DFT results

PET-OMat-S (machine-learned potential) predicts that CsLiZn2P2 (P-3m1) (remark: without LO-TO splitting) has a highest optical phonon frequency at Γ of 316 1/cm.
r2SCAN predicts that tetragonal Ir₈PdPt (P4/m) has a theoretical band gap of 0.00 eV.